Relaxed structures from a DFT study of these cases:
- HfCl4 adsorbed on a full inhibitor layer of 1-octanethiol (bound by OctSH → C8H17S* + ½ H2; 5.7 per nm²) on bare Ru(0001)
- the reaction [C8H17S]* + HfCl4 → Cl* + [C8H17S]HfCl3 at a full inhibitor layer of 1-octanethiol (bound by OctSH → C8H17S* + ½ H2; 5.7 per nm²) on bare Ru(0001)
- the reaction HfCl4 → HfCl3* + Cl* at a full inhibitor layer of 1-octanethiol (bound by OctSH → C8H17S* + ½ H2; 5.7 per nm²) on bare Ru(0001)
- HfCl4 adsorbed on a full inhibitor layer of 1-octanethiol (bound by OctSH → C8H17S* + ½ H2; 5.7 per nm²), less one molecule per cell, on bare Ru(0001)
- the reaction [C8H17S]* + HfCl4 → Cl* + [C8H17S]HfCl3 at a full inhibitor layer of 1-octanethiol (bound by OctSH → C8H17S* + ½ H2; 5.7 per nm²), less one molecule per cell, on bare Ru(0001)
- the reaction HfCl4 → HfCl3* + Cl* at a full inhibitor layer of 1-octanethiol (bound by OctSH → C8H17S* + ½ H2; 5.7 per nm²), less one molecule per cell, on bare Ru(0001)

They can include metastable forms and reference structures, such as a clean host or a free molecule. Learned potentials proposed many of the starting structures, and made any amorphous part.

A slab (C56ClH119Ru100S7), relaxed in r2SCAN+rVV10 with the first 50 atoms held:
283
Lattice="13.485 0 0 -6.7425 11.6784 0 0 0 35" pbc="T T F"
Ru 0 1.557 6
Ru 2.697 1.557 6
Ru 5.394 1.557 6
Ru 8.091 1.557 6
Ru 10.788 1.557 6
Ru -1.349 3.893 6
Ru 1.348 3.893 6
Ru 4.045 3.893 6
Ru 6.742 3.893 6
Ru 9.439 3.893 6
Ru -2.697 6.229 6
Ru 0 6.229 6
Ru 2.697 6.229 6
Ru 5.394 6.229 6
Ru 8.091 6.229 6
Ru -4.046 8.564 6
Ru -1.349 8.564 6
Ru 1.348 8.564 6
Ru 4.045 8.564 6
Ru 6.742 8.564 6
Ru -5.394 10.9 6
Ru -2.697 10.9 6
Ru 0 10.9 6
Ru 2.697 10.9 6
Ru 5.394 10.9 6
Ru 1.348 0.779 8.126
Ru 4.045 0.779 8.126
Ru 6.742 0.779 8.126
Ru 9.439 0.779 8.126
Ru 12.136 0.779 8.126
Ru 0 3.114 8.126
Ru 2.697 3.114 8.126
Ru 5.394 3.114 8.126
Ru 8.091 3.114 8.126
Ru 10.788 3.114 8.126
Ru -1.349 5.45 8.126
Ru 1.348 5.45 8.126
Ru 4.045 5.45 8.126
Ru 6.742 5.45 8.126
Ru 9.439 5.45 8.126
Ru -2.697 7.786 8.126
Ru 0 7.786 8.126
Ru 2.697 7.786 8.126
Ru 5.394 7.786 8.126
Ru 8.091 7.786 8.126
Ru -4.046 10.121 8.126
Ru -1.349 10.121 8.126
Ru 1.348 10.121 8.126
Ru 4.045 10.121 8.126
Ru 6.742 10.121 8.126
Ru -0.003 1.544 10.245
Ru 2.703 1.559 10.233
Ru 5.397 1.552 10.241
Ru 8.096 1.562 10.237
Ru -1.355 3.902 10.247
Ru 4.044 3.896 10.241
Ru 9.439 3.91 10.239
Ru -2.701 6.233 10.246
Ru 0.006 6.231 10.224
Ru 2.684 6.236 10.236
Ru 4.042 8.566 10.239
Ru -5.397 10.899 10.241
Ru -2.706 10.902 10.248
Ru -0.007 10.9 10.226
Ru 5.399 10.895 10.25
Ru 10.788 1.555 10.26
Ru 1.359 3.896 10.269
Ru 6.76 3.897 10.258
Ru 5.401 6.234 10.257
Ru 8.102 6.231 10.258
Ru -1.334 8.549 10.266
Ru 1.332 8.544 10.278
Ru -4.042 8.563 10.253
Ru 6.745 8.555 10.258
Ru 2.706 10.902 10.267
Ru 1.373 0.78 12.292
Ru 4.077 0.754 12.319
Ru 6.75 0.797 12.286
Ru 9.438 0.761 12.331
Ru 12.132 0.782 12.33
Ru 0.002 3.11 12.292
Ru 2.7 3.125 12.327
Ru 5.389 3.129 12.298
Ru 8.121 3.133 12.334
Ru 10.824 3.126 12.327
Ru 1.403 5.433 12.328
Ru 4.073 5.415 12.296
Ru -1.386 5.452 12.314
Ru 6.76 5.476 12.337
Ru 9.462 5.45 12.295
Ru -2.725 7.757 12.291
Ru 2.738 7.787 12.318
Ru 5.405 7.784 12.322
Ru 8.125 7.783 12.315
Ru -4.05 10.09 12.293
Ru -1.334 10.125 12.293
Ru 1.349 10.134 12.298
Ru 4.054 10.145 12.325
Ru 6.782 10.132 12.294
Ru -0.031 7.814 12.604
S 2.693 1.519 14.027
S -0.014 5.974 14.034
S 7.985 1.579 14.073
S 12.049 2.261 14.126
S 5.41 4.668 14.097
S 3.984 8.638 14.064
S -0.176 9.526 14.164
Cl -5.367 9.359 14.304
H 6.191 2.084 15.546
H 4.202 6.205 15.47
H -1.907 8.545 15.521
H 6.614 0.361 15.592
H 10.562 1.078 15.556
C 7.018 1.375 15.645
H 3.598 4.545 15.637
C 4.499 5.166 15.627
H 2.477 9.673 15.571
H 1.804 0.152 15.748
C 2.138 1.194 15.746
C 11.198 1.946 15.738
H -1.274 4.844 15.668
C 3.197 8.864 15.72
C -1.221 9.379 15.695
H -1.814 10.298 15.709
C -0.609 5.706 15.763
H 1.262 1.837 15.858
H 10.557 2.816 15.907
H 2.639 7.941 15.902
H -1.219 6.581 15.997
H 1 4.535 16.577
H 4.731 10.071 16.631
H 4.012 0.768 16.72
H 12.778 0.839 16.687
H 3.574 2.471 16.725
C 3.167 1.458 16.828
C 0.465 5.465 16.805
H 6.219 5.66 16.803
H 1.213 6.268 16.78
C 4.17 9.153 16.844
H 8.689 0.9 16.9
C 7.839 1.592 16.897
C 12.169 1.729 16.881
H -0.623 2.578 16.938
H 8.259 2.604 16.893
H 5.738 3.975 16.914
C 5.348 4.999 16.869
H 0.205 8.3 16.89
H 4.909 8.346 16.912
C -0.374 9.229 16.941
H 0.363 10.041 16.972
H 6.568 0.377 18.144
C 4.555 5.294 18.138
H 4.132 6.306 18.083
H 2.757 10.161 18.126
H 2.049 0.296 18.25
H 10.8 0.699 18.19
C 2.506 1.293 18.193
C 7.016 1.379 18.164
C 11.439 1.591 18.214
H 6.175 2.083 18.182
H -0.939 4.599 18.192
H 3.696 4.612 18.195
C -0.187 5.399 18.186
H -1.932 8.437 18.209
C -1.204 9.258 18.22
C 3.408 9.277 18.162
H -1.795 10.183 18.247
H 1.673 2.003 18.263
H 10.76 2.444 18.339
H -0.745 6.33 18.349
H 2.729 8.418 18.259
H 13.017 0.636 19.339
H 3.905 2.469 19.339
H 1.292 4.238 19.254
H 1.547 5.972 19.336
H 4.231 0.746 19.37
H 8.676 0.818 19.412
C 3.421 1.485 19.394
C 7.846 1.537 19.432
C 12.368 1.517 19.419
H -0.445 2.386 19.411
H 8.31 2.532 19.438
H 5.862 4.166 19.421
C 0.768 5.198 19.356
C 5.394 5.16 19.401
H 6.221 5.881 19.367
H 0.253 8.247 19.444
H 4.948 8.465 19.425
C 4.283 9.339 19.406
H 4.936 10.22 19.365
C -0.343 9.17 19.473
H 0.387 9.992 19.468
H 6.585 0.348 20.706
H 2.147 0.391 20.734
H 10.933 0.618 20.745
C 7.046 1.345 20.711
C 2.65 1.367 20.703
C 11.607 1.485 20.737
H 1.845 2.114 20.708
H 6.213 2.059 20.731
H -0.73 4.459 20.715
H 3.758 4.647 20.698
C 0.03 5.251 20.69
C 4.592 5.363 20.678
H -0.524 6.198 20.746
H 4.129 6.359 20.666
H 2.761 8.511 20.675
C 3.449 9.368 20.681
H 2.806 10.259 20.675
H 10.956 2.368 20.794
H -1.863 8.385 20.78
C -1.146 9.216 20.765
H -1.749 10.134 20.784
H 13.138 0.549 21.932
H 4.002 2.507 21.934
H 1.475 4.184 21.889
H 5.888 4.208 21.949
C 0.924 5.134 21.916
C 5.422 5.203 21.944
H 1.689 5.922 21.887
H 6.252 5.922 21.933
H 4.292 0.78 21.968
H 8.715 0.79 21.954
C 12.498 1.441 21.969
C 3.494 1.533 21.957
C 7.882 1.506 21.973
H -0.302 2.299 21.955
H 8.343 2.503 21.978
H 0.328 8.24 21.994
H 4.907 8.451 21.972
C -0.274 9.159 22.011
C 4.264 9.342 21.966
H 0.449 9.985 21.986
H 4.943 10.204 21.991
H 6.603 0.328 23.233
H 2.16 0.451 23.247
C 2.671 1.421 23.234
H 1.874 2.174 23.209
H 3.784 4.659 23.219
C 0.143 5.234 23.222
C 4.607 5.382 23.217
H -0.415 6.178 23.23
H 4.133 6.371 23.205
H 2.707 8.487 23.173
C 3.39 9.345 23.213
H 2.748 10.234 23.198
H 11.023 0.592 23.279
C 7.079 1.315 23.253
C 11.708 1.449 23.271
H 6.259 2.041 23.272
H 11.069 2.34 23.296
H -0.611 4.439 23.251
H -1.777 8.386 23.338
C -1.066 9.219 23.31
H -1.673 10.133 23.318
H -0.263 0.521 24.519
H 8.724 0.714 24.535
C 12.591 1.414 24.511
C 7.919 1.455 24.514
C 3.493 1.586 24.504
H -0.23 2.282 24.542
H 3.996 2.557 24.523
H 1.578 4.21 24.491
H 5.908 4.237 24.522
C 1.027 5.154 24.459
C 5.436 5.223 24.484
H 1.766 5.96 24.465
H 6.234 5.969 24.526
C -0.176 9.181 24.545
C 4.187 9.306 24.509
H 0.527 10.018 24.548
H 4.266 0.817 24.575
H 8.385 2.442 24.568
H 0.413 8.26 24.574
H 4.813 8.411 24.557
H 4.847 10.174 24.59
H 7.317 1.319 25.415
H 11.999 1.415 25.428
H 2.869 1.517 25.397
H 0.441 5.229 25.377
H 4.826 5.336 25.383
H 3.532 9.303 25.383
H -0.76 9.232 25.466

A molecule (C8Cl3H17HfS), relaxed in r2SCAN+rVV10:
30
C8Cl3H17HfS
C 1.949 -2.547 1.957
C 1.215 -1.278 2.364
C 1.304 -0.183 1.308
C 0.552 1.084 1.696
C 0.663 2.216 0.675
C 0.207 1.852 -0.738
C -1.233 1.352 -0.799
C -1.641 1.007 -2.219
S -3.371 0.363 -2.32
H 1.873 -3.32 2.723
H 3.01 -2.348 1.788
H 1.539 -2.954 1.03
H 0.16 -1.507 2.551
H 1.617 -0.902 3.311
H 0.912 -0.58 0.365
H 2.358 0.06 1.122
H 0.931 1.444 2.658
H -0.502 0.837 1.868
H 1.704 2.552 0.626
H 0.08 3.074 1.028
H 0.314 2.73 -1.384
H 0.869 1.086 -1.155
H -1.352 0.462 -0.177
H -1.916 2.108 -0.401
H -0.916 0.284 -2.635
H -1.595 1.866 -2.891
Hf -2.395 -1.696 -2.946
Cl -4.129 -3.196 -3.165
Cl -1.276 -1.47 -4.967
Cl -0.934 -2.396 -1.277
